Calculated properties

At the r²SCAN+rVV10//rev-vdW-DF2 level, decomposition of adsorbed SiH3SiHSiH3 to adsorbed SiH3SiH and adsorbed SiH3 on Co/Si-terminated CoSi2(110) (remark: the same calculation in rev-vdW-DF2 missed its lab check; an adsorbate has partly split; the barrier may be far too high, as the path may not begin at the reactant's lowest pose; no saddle, as the path falls straight to the products) shows an energy barrier of the proposed pathway from the adsorbed reactant of 0.87 eV.

At the RPBE//rev-vdW-DF2 level, decomposition of surface-bound Ru(CH3C(CH)C(CH2)CH3) to adsorbed Ru and adsorbed CH3C(CH)C(CH2)CH3 on ruthenium (10-15) (remark: no saddle was found on the path) shows an energy barrier of the proposed pathway from the adsorbed reactant of 0.70 eV.

According to optB88-vdW//rev-vdW-DF2, the reaction Mo(PF3)* → Mo* + PF3* on Si-terminated Mo3Si(110) (remark: the same calculation in rev-vdW-DF2 missed its lab check; no saddle was found on the path) has an energy barrier of the proposed pathway from the adsorbed reactant of 1.11 eV.

At the r²SCAN+rVV10//rev-vdW-DF2 level, the reaction Mo(CH3)Cp2Cl* → MoCp2Cl* + CH3* on Mo(110) (remark: the same calculation in rev-vdW-DF2 missed its lab check; the barrier may be far too high, as the path may not begin at the reactant's lowest pose; no saddle was found on the path) shows an energy barrier of the proposed pathway from the adsorbed reactant of 0.51 eV.

At the RPBE//rev-vdW-DF2 level, the loss of the CH3CH(CH3)NC(CH2)NCH(CH3)CH3 ligand from Ni(CH3CH(CH3)NC(CH2)NCH(CH3)CH3)* to give Ni* + CH3CH(CH3)NC(CH2)NCH(CH3)CH3* on the Si termination of NiSi2(111) (remark: no saddle was found on the path; the top lies below the separated reactants or products) shows an energy barrier of the proposed pathway from the adsorbed reactant of -0.07 eV.

At the rev-vdW-DF2 level, dissociation of adsorbed SiBr3 into SiBr2* and Br* on Si-terminated NbSi2(10-12) (remark: this method missed its lab check; no saddle was found on the path) shows an energy barrier of the proposed pathway from the adsorbed reactant of 0.09 eV.

At the RPBE//rev-vdW-DF2 level, CoCl2* → CoCl* + Cl* on Al/Co-terminated CoAl(110) (remark: it probably has a faster way to split; no saddle was found on the path; the top lies below the separated reactants or products) shows an energy barrier of the proposed pathway from the adsorbed reactant of -0.19 eV and a maximum energy along the proposed reaction path, relative to the gas-phase reactant of -1.96 eV.

According to RPBE//rev-vdW-DF2, the reaction AlH2Cl* → AlH2* + Cl* on Al/Ni-terminated NiAl(110) (remark: no saddle was found on the path) has an energy barrier of the proposed pathway from the adsorbed reactant of 0.70 eV and a maximum energy along the proposed reaction path, relative to the gas-phase reactant of -0.72 eV.

According to rev-vdW-DF2, the elementary step CHCCHCCH* + * → CHCCH* + CHC* on Al-terminated RuAl(100) (remark: this method missed its lab check; no saddle was found on the path) has an energy barrier of the proposed pathway from the adsorbed reactant of 1.70 eV.

According to RPBE//rev-vdW-DF2, loss of iodine to the surface, cyclo[CH(SiI)CHCHCHCH]* → cyclo[CH(Si)CHCHCHCH]* + I*, on Si-terminated C54-TiSi2(111) (remark: no saddle, as the path falls straight to the products) has an energy barrier of the proposed pathway from the adsorbed reactant of 0.65 eV.

According to r²SCAN+rVV10//rev-vdW-DF2, the reaction SiCH2CHCH2* → CH2CHCH2* + Si* on Si-terminated MnP-type RhSi(011) (axes b < a < c) (remark: the same calculation in rev-vdW-DF2 missed its lab check; no saddle was found on the path) has an energy barrier of the proposed pathway from the adsorbed reactant of 0.35 eV.

According to rev-vdW-DF2, the reaction Mo(C6H6)2* → Mo(cyclo[CCHCHCHCHCH])(C6H6)* + H* on Si-terminated tetragonal MoSi2(112) precovered with 15.7 Si per nm² (1.65 nm² surface supercell) (remark: this method missed its lab check on clean surfaces' barriers; the surface itself rearranges; the layer rearranges into a lower form than its reference; the search may have missed a lower arrangement of the layer; the layer is metastable; the barrier may be too low, as DFT didn't follow the whole path; no saddle, as the path falls straight to the products; the top lies below the separated reactants or products) has an energy barrier of the proposed pathway from the adsorbed reactant of -0.06 eV and a maximum energy along the proposed reaction path, relative to the gas-phase reactant of -1.15 eV.

At the r²SCAN+rVV10//rev-vdW-DF2 level, AlH(CH3)* → AlH* + CH3* on Al-terminated γ-TiAl(110) (remark: the same calculation in rev-vdW-DF2 missed its lab check; no saddle was found on the path; the slab's lower magnetic state isn't used) shows an energy barrier of the proposed pathway from the adsorbed reactant of 0.49 eV.

At the r²SCAN+rVV10//rev-vdW-DF2 level, CH3NC(CH3)NCH* dissociation to CH3NC(CH3)NC* + H* at the (111) surface of rhodium (remark: the same calculation in rev-vdW-DF2 missed its lab check; no saddle, as the path falls straight to the products; the slab's lower magnetic state isn't used) shows an energy barrier of the proposed pathway from the adsorbed reactant of 0.59 eV.

According to rev-vdW-DF2, Al(CH3)Cl2(ads) → AlCl2(ads) + CH3(ads) on Ni(111) (remark: this method missed its lab check; a bond is so stretched that an adsorbate may be little more than its pieces; no saddle, as the path falls straight to the products) has an energy barrier of the proposed pathway from the adsorbed reactant of 0.23 eV.

At the rev-vdW-DF2 level, Ta(NH2)Br5* → Ta(NH2)Br4* + Br* on the N-terminated ε-TaN(10-11) surface (remark: this method missed its lab check; no saddle, as the path falls straight to the products; a reactant or product has no intact minimum; further bonds break past the saddle) shows an energy barrier of the proposed pathway from the adsorbed reactant of 0.01 eV.